Computed values

Crystal	Space group	System	Functional	Result
LiBaBi	P4/nmm, no. 129	(100)-oriented surface, 14.9 Å thick layer	HSE06	computed smallest valence-to-conduction band gap at the same k-point 1.203 eV
ordered ScP<sub>0.5</sub>As<sub>0.5</sub>	P6<sub>3</sub>/mmc, no. 194	(11-20)-oriented surface, 3.8 Å thick layer	r²SCAN	computed smallest valence-to-conduction band gap at the same k-point 1.216 eV
Cs<sub>2</sub>PoI<sub>6</sub>	Fm-3m, no. 225	-	HSE06	computed smallest valence-to-conduction band gap at the same k-point 2.748 eV
YAgSe<sub>2</sub>	P2<sub>1</sub>2<sub>1</sub>2<sub>1</sub>, no. 19	(001)-oriented surface, 13.6 Å thick layer	HSE06	computed smallest valence-to-conduction band gap at the same k-point 2.172 eV
ordered GeS<sub>0.5</sub>Te<sub>0.5</sub>	R3m, no. 160	-	HSE06	computed smallest valence-to-conduction band gap at the same k-point 0.553 eV
FrAsSe<sub>3</sub>	P2<sub>1</sub>, no. 4	(100)-oriented surface, 19.8 Å thick layer	HSE06	computed smallest valence-to-conduction band gap at the same k-point 1.492 eV
Pb<sub>2</sub>SnSSe<sub>2</sub>	P-3m1, no. 164	(11-20)-oriented surface, 8.5 Å thick layer	r²SCAN	computed smallest valence-to-conduction band gap at the same k-point 1.265 eV
In<sub>5</sub>NP<sub>2</sub>As<sub>2</sub>	Cm, no. 8	(010)-oriented surface, 4.1 Å thick layer	r²SCAN	computed smallest valence-to-conduction band gap at the same k-point 2.001 eV
CaMg<sub>5</sub>Se<sub>6</sub>	C2/m, no. 12	(010)-oriented surface, 17.6 Å thick layer	HSE06	computed smallest valence-to-conduction band gap at the same k-point 1.871 eV
ordered Ga<sub>0.2</sub>Al<sub>0.8</sub>N	Immm, no. 71	-	HISS	computed smallest valence-to-conduction band gap at the same k-point 5.699 eV; hole effective mass m<sub>h</sub>* harmonically averaged over directions 0.625 m0
Cu<sub>2</sub>CdSiS<sub>2</sub>Se<sub>2</sub>	Fmm2, no. 42	-	r2SCAN+SOC	computed smallest valence-to-conduction band gap at the same k-point 1.088 eV
Al<sub>2</sub>SbBi	I-42d, no. 122	(110)-oriented surface, 4.4 Å thick layer	sX-LDA	computed smallest valence-to-conduction band gap at the same k-point 1.690 eV
H<sub>3</sub>OBr	R3m, no. 160	-	HSE06+D3	computed smallest valence-to-conduction band gap at the same k-point 5.728 eV; hole effective mass m<sub>h</sub>* harmonically averaged over directions 1.495 m0
InAlAsSb	Pmn2<sub>1</sub>, no. 31	-	SG4	computed smallest valence-to-conduction band gap at the same k-point 0.329 eV
CsKZn<sub>2</sub>As<sub>2</sub>	P-3m1, no. 164	(11-20)-oriented surface, 10.5 Å thick layer	TASK	computed smallest valence-to-conduction band gap at the same k-point 2.146 eV
ordered Cd<sub>0.4</sub>Zn<sub>0.6</sub>S	C2, no. 5	(100)-oriented surface, 17.6 Å thick layer	HSE06	computed smallest valence-to-conduction band gap at the same k-point 2.136 eV